{"compound": "bare Cu(111) slab", "system": "H2O adsorbed on a full inhibitor layer of (dimethylamino)dimethyl(octyl)silane (bound by SiMe2(nOct)(NMe2) → SiC12H28N* + ½ H2; 1.3 per nm²), cell footprint 1.48 nm²", "method": "rev-vdW-DF2//r²SCAN+rVV10", "remark": "r2SCAN+rVV10 missed its lab check on layers' densities and losses", "molecular adsorption energy (negative if bound) [eV]": -0.29}
{"compound": "bare Ru(0001)", "system": "bis(ethylcyclopentadienyl)ruthenium adsorbed on a full inhibitor layer of p-toluidine (bound by toluidine → C7H8N* + ½ H2; 1.9 per nm²), 1.57 nm² cell", "method": "r²SCAN+rVV10", "remark": "not checked against measurements", "molecular adsorption energy (negative if bound) [eV]": -0.88}
{"compound": "amorphous HfO2 surface with an OH density of 6.7 nm⁻²", "system": "Si2H6 adsorbed, cell footprint 1.19 nm²", "method": "r²SCAN+rVV10", "remark": "not checked against measurements; one patch of a glass that a learned potential made", "molecular adsorption energy (negative if bound) [eV]": -0.60}
{"compound": "OCH3-covered SiO2(101) in the α-cristobalite phase with an areal density of 4.9 OCH3/nm²", "system": "Mo(CO)6 adsorbed, cell footprint 1.63 nm²", "method": "rev-vdW-DF2//r²SCAN+rVV10", "remark": "not checked against measurements; a lower, reacted state exists", "molecular adsorption energy (negative if bound) [eV]": -0.38}
{"compound": "clean TiN(100)", "system": "MoO2Cl2 adsorbed on a full inhibitor layer of benzaldehyde (bound by benzaldehyde → benzaldehyde*; 2.2 per nm²), cell footprint 1.78 nm²", "method": "optB88-vdW//r²SCAN+rVV10", "remark": "not checked against measurements; its electronic state is in doubt", "molecular adsorption energy (negative if bound) [eV]": -1.68}
{"compound": "bare W(110) slab", "system": "tetrakis(dimethylamido)hafnium adsorbed on a full inhibitor layer of butyltrihydroxysilane (bound by Si(nBu)(OH)3 → SiC4H11O3* + ½ H2; 5.4 per nm²), less one molecule per cell,, cell footprint 1.48 nm²", "method": "r²SCAN+rVV10", "remark": "not checked against measurements; the reference layer relaxed to a lower form", "molecular adsorption energy (negative if bound) [eV]": -0.61}